First-principles data

Crystal  System  Theory  Remark  E_ads of the molecule (negative = bound) [eV]
amorphous TiO2 with 4.1 OH per nm²  Mo(C6H6)2 adsorbed, 1.46 nm² cell  r²SCAN+rVV10  not checked against measurements; a structure isn't fully relaxed; an electron probably moves on adsorption; one patch of a glass that a learned potential made; the adsorbed molecule is an ion  -1.31
NH2/NH-terminated amorphous Si3N4 (4.3 NH2/nm², 4.3 NH/nm²)  tricarbonyl(trimethylenemethane)ruthenium adsorbed on a full inhibitor layer of pivalic acid (bound by tBuCOOH + NH2* → C5H9O2* + NH3; 3.4 per nm²), 1.16 nm² surface unit cell  rev-vdW-DF2//r²SCAN+rVV10  not checked against measurements; one patch of a glass that a learned potential made; the slab has a lower form  -0.38
TiN (100), bare  MoCl5 adsorbed on a full inhibitor layer of 2,2,6,6-tetramethyl-3,5-heptanedione (enol) (bound by Hthd → C11H19O2* + ½ H2; 1.7 per nm²), 1.78 nm² surface unit cell  rev-vdW-DF2//r²SCAN+rVV10  not checked against measurements  -4.66
bare Ru(0001)  tris(tert-butoxy)(hydroxy)silane adsorbed on a full inhibitor layer of (dimethylamino)trimethylsilane (bound by SiMe3(NMe2) → SiC5H14N* + ½ H2; 1.9 per nm²), less one molecule per cell,, 1.57 nm² cell  optB88-vdW//r²SCAN+rVV10  not checked against measurements  -1.43
amorphous SiO2 with 4.1 OH per nm²  hydridodimethylaluminium adsorbed on a full inhibitor layer of (dimethylamino)trimethylsilane (bound by SiMe3(NMe2) + H* → SiC3H9* + C2H7N; 2.8 per nm²), less one molecule per cell,, 1.45 nm² cell  rev-vdW-DF2//r²SCAN+rVV10  not checked against measurements; one patch of a glass that a learned potential made; the slab has a lower form  -0.83
bare W(110)  tetrakis(dimethylamido)hafnium adsorbed on a full inhibitor layer of CF3C2H4SH (bound by CF3C2H4SH → C3H4SF3* + ½ H2; 6.1 per nm²), less one molecule per cell,, 1.48 nm² cell  rev-vdW-DF2//r²SCAN+rVV10  not checked against measurements; the reference layer relaxed to a lower form  -0.49
Cl-terminated Si(100)-(2×1), one Cl per surface dimer atom  bis(cyclopentadienyl)ruthenium adsorbed, 1.18 nm² surface unit cell  HSE06-D3(BJ)//r²SCAN+rVV10  not checked against measurements  -0.57
a-Al2O3 with 7.2 F/nm²  methoxo(methyl)bis(methylcyclopentadienyl)hafnium adsorbed, 2.22 nm² surface unit cell  HSE06-D3(BJ)//r²SCAN+rVV10  not checked against measurements; one patch of a glass that a learned potential made; the slab has a lower form  -2.33
Mo(110) (clean surface)  H2 adsorbed on a full inhibitor layer of C6H6 (bound by C6H6 → C6H5* + ½ H2; 2.6 per nm²), 1.54 nm² surface unit cell  rev-vdW-DF2//r²SCAN+rVV10  r2SCAN+rVV10 missed its lab check on layers' densities and losses  -0.08
2×1 reconstruction of the Si0.5Ge0.5 (100) surface terminated with one chlorine per dimerized atom  Si3H8 adsorbed, 1.22 nm² surface unit cell  r²SCAN+rVV10  not checked against measurements; one random arrangement of the alloy  -0.32
bare Pt(111)  methoxo(methyl)bis(methylcyclopentadienyl)hafnium adsorbed, 1.07 nm² cell  RPBE//r²SCAN+rVV10  not checked against measurements; its electronic state is in doubt  0.00
amine-functionalized monoclinic HfO2(001) bearing 3.8 bridging NH2 and 3.8 bridging OH groups per square nanometer  HfCl4 adsorbed on a full inhibitor layer of aniline (bound by aniline + NH2* → C6H6N* + NH3; 3.8 per nm²), less one molecule per cell,, 1.06 nm² surface unit cell  optB88-vdW//r²SCAN+rVV10  not checked against measurements; the slab has a lower form  -1.80
wurtzite CoO(0001) with 5.7 bridging OH per nm² (a model of cobalt's native oxide), carrying the product of Mo(CO)6 → Mo(CO)5* + CO  H2 adsorbed, 1.40 nm² cell  rev-vdW-DF2//r²SCAN+rVV10  not checked against measurements; this method nearly closes the oxide's gap  -0.08
native oxide of molybdenum, modeled as amorphous MoO3 with 4.1 OH per nm²  MoCl5 adsorbed on a full inhibitor layer of butylphosphonic acid (bound by BuPO3H2 + OH* → PC4H10O3* + H2O; 3.4 per nm²), less one molecule per cell,, 1.46 nm² surface unit cell  r²SCAN+rVV10  not checked against measurements; includes a rearrangement of the surface; one patch of a glass that a learned potential made; the reference layer relaxed to a lower form  -1.06
Ta(110) (clean surface)  bis(ethylcyclopentadienyl)ruthenium adsorbed, 1.23 nm² surface unit cell  RPBE//r²SCAN+rVV10  not checked against measurements; the adsorbed molecule has a nearly broken bond  -1.40
Co(0001) (clean surface)  H2O adsorbed on a full inhibitor layer of (dimethylamino)trimethylsilane (bound by SiMe3(NMe2) → SiC5H14N* + ½ H2; 2.0 per nm²), 1.47 nm² surface unit cell  r²SCAN+rVV10  this method missed its lab check on layers' densities and losses  -0.48
hydroxylated hexagonal La2O3(0001), with 10.0 OH per nm²  tetrakis(dimethylamido)hafnium adsorbed on a full inhibitor layer of butanethiol (bound by BuSH + OH* → C4H9S* + H2O; 5.8 per nm²), 1.20 nm² cell  optB88-vdW//r²SCAN+rVV10  not checked against measurements; the slab has a lower form; the surface has many forms, and lower ones may exist  -0.86
hydroxylated monoclinic ZrO2(-111), with 4.5 bridging OH per nm²  MoCl5 adsorbed on a full inhibitor layer of trimethoxy(propyl)silane (bound by Si(nPr)(OMe)3 + H* → SiC5H13O2* + CH4O; 2.3 per nm²), less one molecule per cell,, 1.33 nm² cell  r²SCAN+rVV10  not checked against measurements  -1.62
Ir(111) (clean surface)  MoO2Cl2 adsorbed on a full inhibitor layer of aniline (bound by aniline → aniline*; 1.3 per nm²), less one molecule per cell,, 1.59 nm² surface unit cell  rev-vdW-DF2//r²SCAN+rVV10  not checked against measurements; a better pose may have been missed  -2.09
Cu(111) (clean surface)  H2O adsorbed on a full inhibitor layer of 1,2,4-triazole (bound by triazole → C2H2N3* + ½ H2; 5.4 per nm²), 1.48 nm² surface unit cell  r²SCAN+rVV10  this method missed its lab check on layers' densities and losses; includes a rearrangement of the surface  -0.39
AlN(0001), with NH2 on three in four of the top Al atoms and NH3 on the rest, carrying the product of RuCpEt(CO)2 → Ru(C5H5)Et(CO)* + CO  H2 adsorbed, 1.00 nm² cell  ωB97M-V//r²SCAN+rVV10  not checked against measurements; the polar slab has an unscreened field; the precursor's own reaction is doubtful  -0.10
amorphous WO3 with 4.1 OH/nm² (model of the native oxide on W)  H2O adsorbed on a full inhibitor layer of ethanol (bound by EtOH + OH* → C2H5O* + H2O; 3.4 per nm²), 1.46 nm² surface unit cell  rev-vdW-DF2//r²SCAN+rVV10  r2SCAN+rVV10 missed its lab check on layers' densities and losses; one patch of a glass that a learned potential made  -0.51